Calculated properties

According to LDA, Mg2CdI6 (space group C2/m) (under 2 GPa pressure) has an electron effective mass of 0.44 mₑ.
At the HSE06 level, CaTl2Se2O8 (space group R-3m) (constrained to the SrTl2Se2O8 lattice) shows a calculated band gap of 5.47 eV.
According to SevenNet-l3i5 (machine-learned potential), Fe2NiRhGe8 (space group Immm) (remark: without LO-TO splitting) has an ω_max(Γ) of 314 cm-1.
According to PBEsol, Cu2MgI4 (space group Cmmm) has a theoretical density of 5.892 g cm⁻³, a ⟨dNN⟩ of 2.850 Å, a cell length a of 8.070 Å, a b of 11.38 Å, a c-axis lattice parameter of 4.045 Å and a mean distance d_avg of the 6 nearest atoms from the Cu site of 2.853 Å.
At the r²SCAN+D3(BJ) level, C6H17BiN2O5 (space group P-1) shows an electron effective mass of 1.84 mₑ.
At the HSE06 level, YTaN2O (space group Pmc2_1) (under 10 GPa pressure) shows an electron effective mass of 1.22 mₑ.
At the PBEsol level, Cd2ZnWO6 (space group P21/c) shows a calculated minimum direct band gap of 2.330 eV.
At the PET-OMat-S (machine-learned potential) level, Ti5VAlC3 (space group R3m) (+0.5% strain applied along the [0001] axis) shows a volume per atom of 13.1 Å^3/atom.
At the PET-OMAD-S (machine-learned potential) level, ordered In0.8Al0.2P0.2Sb0.8 (space group Imm2) shows a formation enthalpy of -0.10 eV atom⁻¹.
At the HLE17 level, AgPt4Zn3 (space group I4/mmm) (constrained to the MgPt4Zn3 lattice) shows a DOS within ~0.2 eV of EF of 0.207 states/eV per atom.
According to optB88-vdW, TaTi2Mo3 (space group I4/mmm) has a DOS within ~0.4 eV of EF of 1.315 states/eV per atom.
According to LDA+SOC, Fe2In (space group P-3m1) (constrained to the Fe2Al lattice) has a magnetic moment of 1.40 Bohr magnetons per atom.
At the rev-vdW-DF2 level, HfZrPtS3Se3 (space group Cm) (remark: doubtful) shows an imaginary part of the refractive index at 589 nm of 1.985.
According to HSE06, ordered PbHf0.5Zr0.5F6 (space group C222) has a formation enthalpy of -3.42 eV atom⁻¹.
At the PBEsol level, MoCu5 (space group P-62m) (on the lattice of MoNi5) shows a ⟨dNN⟩ of 2.480 Å and a mean distance d_avg of the 12 nearest atoms from the Cu site of 2.499 Å.
According to HSE06+D3, ScSiS3 (space group P-31m) has an elastic tensor component C33 of 21.13 GPa, an elastic tensor component C44 of 3.18 GPa and a Poisson's ratio (Hill) of 0.256.